First-principles data

| Crystal | Space group | Case | Functional | Substitution energy [eV] |
|---|---|---|---|---|
| monoclinic NbSi$_2$C$_3$ | Cm | N replacing C ($\mathrm{N_{C}}$) (next to 2 Nb and 2 Si), sublattice concentration 1/15 | PET-OMat-S (machine-learned potential) | -1.65 |